DFT results

SrGaN (strontium gallium nitride) (space group P4/nmm) was studied in DFT-r2SCAN, where its theoretical bandgap equals 0.00 eV. V4O9 (space group Pnma) was studied in DFT-r2SCAN, where its modulus of rigidity equals 48 GPa and its Young's modulus equals 127 GPa. RaGe6N8 (space group Imm2) was studied in DFT-r2SCAN, where its cell volume per atom equals 14.0 Å^3/atom. ZnAlAsSe (space group R3m) was studied in DFT-HSE06, where its theoretical E_g (direct) equals 2.42 eV and its theoretical band gap with SOC equals 2.31 eV. Within HSE06 with independent particles, at long wavelengths, Rb₂LiScF₆ (rubidium lithium scandium fluoride) (space group Fm-3m) is found to have a static birefringence Δn (HSE06, IPA) of 0.000 and a zero-frequency refractive index n(0) from HSE06 bands in the IPA of 1.47. Within DFT-r2SCAN, SrTa₂N₃ (strontium tantalum nitride) (space group P6₃/mcm) is found to have a magnetic moment of 0.00 Bohr magnetons per atom. Zr₆Cu₇Zn₁₆ intermetallic (space group Fm-3m) was studied in DFT-r2SCAN, where its second-largest principal plasma energy ħω_p as a fraction of the largest equals 1, its flat-surface solar absorptance equals 38 %, its visible light transmission (VLT) at 10 nm film thickness equals 23.3 %, its plasmonic FOM (−Re ε/Im ε) at 555 nm equals 0.22, its R(555 nm) equals 57 % and its reflectance contrast between polarisations at 555 nm equals 0 points. Within DFT-r2SCAN, ziesite (Cu₂V₂O₇) is found to have a formation energy from the elements of -1.89 eV atom⁻¹. CsSb₂F₇ (space group C2/c) (gap: HSE06, wavelength: 589, thickness: 500) was studied in r2SCAN with independent particles and HSE06's gap, at 589 nm, where its sub-direct-gap refractive index n(589 nm) equals 1.641 and its birefringence at 589 nm (if below the direct band gap) equals 0.072. Sc₄TiN₅ (scandium titanium nitride) (space group I4/mmm) was studied in r2SCAN+rVV10, where its spectral width of the transparent region above the lowest plasmon frequency equals 0.35 eV, its hyperbolic bandwidth equals 0.00 eV, its chroma in the L*a*b* color space equals 8, its lightness index L* equals 58, its redness (a*) equals -6 and its b* value equals -5. Au2Ga3 (space group P-3m1) was studied in r2SCAN+rVV10, where its magnetic moment equals 0.00 Bohr magnetons per atom. Within r2SCAN+rVV10, the (0001) surface of BaGa intermetallic (space group R-3m) is found to have a vacuum work function of 2.93 eV.